- Ca<sub>8</sub>Rh (space group Fm-3m, #225): DFT-r2SCAN speed of sound (longitudinal, polycrystalline) 3.901 km/s, polycrystalline transverse sound velocity 2.058 km/s, Θ<sub>D</sub> (elastic) 201.8 K